Calculated properties

RPBE run on tetragonal Nb2BaSrO6 in P4/mmm, No. 123 finished: density of states within about 0.2 eV of the Fermi energy = 0.246 states/eV per atom
r2SCAN run on rhombohedral NiCoNb2Si2 in R-3m, No. 166 (remark: doubtful) finished: density of states within about 0.2 eV of the Fermi energy = 0.387 states/eV per atom